DFT results

r²SCAN+D3(BJ) predicts that the (010) face of sodium carbide in Immm (13.5 Å film) has a surface formation energy of 0.68 J m⁻². PBEsol predicts that the (100) face of YZrBi in I4/mmm (8.5 Å film) has a density of electronic states g(E) within roughly 0.2 eV on either side of the Fermi level of 1.388 states/eV per atom. r²SCAN+D3(BJ) gives Sb substituting for Ge in KGeH3 in Pm (1 in 6) a total spin moment per cell of 1 μB and a largest local magnetic moment (spin contribution) of 0.108 μB. CAM-B3LYP predicts that NaTl₂AlF₆ in Fm3̄m has a calculated width of the largest electronic gap close to E_F of 8.611 eV and a calculated occupied-unoccupied gap of 8.611 eV. HSE06 predicts that SrIr₂In₂ in I4/mmm has a calculated bandgap of 0.00 eV. PET-OMAD-S (machine-learned potential) gives Pb₂Sn₂HgS₅ in Cm a formation energy per atom of -0.43 eV per atom. vdW-DF predicts that Cu₂WO₄ in P1̄ (remark: doubtful: it includes the strain energy of another functional's geometry) has a formation energy per atom of -1.50 eV per atom. HISS gives the (100) face of ordered Mg₀.₂₅Zn₀.₇₅O in I4/mmm (4.3 Å film) (remark: doubtful: it includes the strain energy of another functional's geometry) a surface formation energy of 0.85 J m⁻². HISS gives the (101̄0) face of PtNi₂Al₃ in P3̄m1 (10.8 Å film) a workfunction of 4.59 eV. PBEsol predicts that palladium-site silicon (Si(Pd)) in TaPd₂ in Immm (1 in 18) has a substitution energy E_sub of 0.09 eV. r2SCAN predicts that gallium-site germanium (Ge(Ga)) in LaIr₂Ga₂ in I4/mmm (1 in 10) has a density of electronic states g(E) within roughly 0.4 eV on either side of the Fermi level of 0.418 states/eV per atom. HSE06 predicts that the (010) face of Eu₂CN₂Cl₂ in C2/m (10.3 Å film) has a largest local magnetic moment (spin contribution) of 6.859 μB. N12 gives Ir substituting for Ni in L12 Ni3Fe in Pm-3m (1 in 24) (remark: doubtful) a total spin moment per cell of 35.71 μB. r²SCAN+rVV10 predicts that a neutral tantalum antisite on the platinum site (Ta(Pt)) (next to 8 Pt and 4 V) in TaVPt₆ in P4/mmm (32-atom cell, from the pure elements) has an E_form of 0.31 eV. r²SCAN+SOC predicts that the (010) face of Y₃GaSi₃ in Imm2 (10.4 Å film) has a workfunction of 3.86 eV. r2SCAN gives a neutral O vacancy (site 3 of 4) in TiHf2NbO8 in P1 (36-atom cell, from the pure elements) (remark: doubtful: it includes the strain energy of another functional's geometry) an E_form of 5.94 eV. HSE06 predicts that a (101) surface slab of Fe₄CoSi (about 11 Å thick (on the ordered crystal's own axes)) has a calculated bandgap of 0.00 eV. HSE06 gives the (100) face of BaMg₂AuSi in I4mm (9.1 Å film) a density of electronic states g(E) within roughly 0.2 eV on either side of the Fermi level of 0.380 states/eV per atom. PET-OMat-S (machine-learned potential) predicts that Ba₄Ca₂FeRuSe₁₂ in C2/m (remark: doubtful: the cell and its end members may not have kept one structure) has an alloy formation enthalpy from the I4/m parent compounds Ba₂CaRuSe₆ and Ba₂CaFeSe₆ of 2.331 meV atom⁻¹. TASK predicts that the (100) surface of Hf2Nb2CN2 in Imm2 (11.0 Å film) has a calculated bandgap of 0.00 eV. PBEsol gives MgGa₅ in C2/m a bulk modulus B_0 of 58 GPa. HSE06 gives the (001) face of Pd₄Au₅ in Immm (11.9 Å film) (remark: doubtful: it includes the strain energy of another functional's geometry) a surface formation energy of 1.45 J m⁻². OFR2 predicts that Hf5S6Te4 in P3m1 (remark: doubtful: the average over energy may be far from the value at the Fermi level itself, and can even change the other way) has a density of electronic states g(E) within roughly 0.4 eV on either side of the Fermi level of 0.244 states/eV per atom. SevenNet-0 (machine-learned potential) predicts that TiNiCu₂ in P2₁/m (remark: doubtful: it relaxed to a cell whose proportions differ from the given one's by over 8%) has a volume per atom of 12.5 A^3/atom. PBEsol predicts that Sc₃Cu₄Si₂ in P6̄2m has a formation energy per atom of -0.56 eV per atom. r2SCAN gives the (001) surface of Ni4Cu4Zn in I4/mmm (7.1 Å film) a workfunction of 4.81 eV. r2SCAN predicts that Sb substituting for Te (next to 4 Cd) in Mg3Cd3Se4Te2 in P3m1 (1 in 8) (remark: doubtful: the moment doesn't fit the electron count, so bands are partly filled on this k-mesh) has a total spin moment per cell of 0.778 μB and a largest local magnetic moment (spin contribution) of 0.236 μB. LDA gives Ba2SH2 in P-3m1 an effective mass of electrons of 0.66 m0. r²SCAN+rVV10 predicts that a two-dimensional crystal of GeBi₂Se₄ in R3̄m (2 layers) has an ionization energy of 5.64 eV. r2SCAN gives a neutral aluminum vacancy defect (Vac(Al)) (site 4 of 7) in Al₇P₂As₃Sb₂ in R3m (56-atom cell, from the pure elements) an E_form of 4.13 eV. r2SCAN gives the (112̄0) face of Pb₄SnS₄Te in R3m (4.2 Å film) a calculated E_g (direct) of 1.621 eV. HISS predicts that the (110) face of MgFeRhPt in F4̄3m (4.3 Å film) (remark: doubtful: it includes the strain energy of another functional's geometry) has a surface formation energy of 1.72 J m⁻².